{"compound": "M-type GdTaO4", "space_group": "C2/c", "system": "Zn substituting for Ta, 1 in 8", "method": "DFT-r2SCAN", "net magnetic moment of the simulation cell (spin only) [μB]": 59, "largest atomic spin magnetic moment [μB]": 6.933}
{"compound": "cesium palladium mercury bromide Cs2PdHgBr6", "space_group": "No. 139", "system": "neutral antisite mercury on the cesium sublattice (Hg_Cs), 40-atom supercell", "method": "mTASK", "net magnetic moment of the simulation cell (spin only) [μB]": 0.989, "largest atomic spin magnetic moment [μB]": 0.421}
{"compound": "In3SeF7", "system": "neutral fluorine vacancy (V_F) (site 1 of 3) in a sheet, 33-atom supercell", "method": "N12", "remark": "doubtful", "net magnetic moment of the simulation cell (spin only) [μB]": 0.500, "largest atomic spin magnetic moment [μB]": 0.051}
{"compound": "magnesium manganese oxide Mg6MnO8", "space_group": "No. 225", "system": "sodium-for-magnesium substitution (Na_Mg), 16.7% Na doping", "method": "DFT-PBEsol", "net magnetic moment of the simulation cell (spin only) [μB]": 2, "largest atomic spin magnetic moment [μB]": 1.872}
{"compound": "Ge3Si3N8", "space_group": "No. 146", "system": "gallium-for-germanium substitution (Ga_Ge), 1 of 6 replaced", "method": "N12", "net magnetic moment of the simulation cell (spin only) [μB]": 1, "largest atomic spin magnetic moment [μB]": 0.121}
{"compound": "beta-trisilicon tetranitride", "system": "antimony-for-silicon substitution (Sb_Si), 1 of 12 replaced", "method": "AM05", "remark": "doubtful", "net magnetic moment of the simulation cell (spin only) [μB]": 0.500, "largest atomic spin magnetic moment [μB]": 0.071}
{"compound": "indium gallium aluminum nitride InGa5Al2N8", "space_group": "No. 115", "system": "silicon-for-nitrogen substitution (Si_N) (next to 1 Al and 3 Ga), 1 of 16 replaced", "method": "optB86b-vdW", "net magnetic moment of the simulation cell (spin only) [μB]": 0.989, "largest atomic spin magnetic moment [μB]": 0.169}
{"compound": "rubidium chromium chloride RbCrCl3", "space_group": "No. 15", "system": "bismuth-for-chromium substitution (Bi_Cr) (site 2 of 2), 1 of 8 replaced", "method": "DFT-HSE06", "remark": "not the ground state; doubtful: two programs disagree under PBEsol", "net magnetic moment of the simulation cell (spin only) [μB]": 29}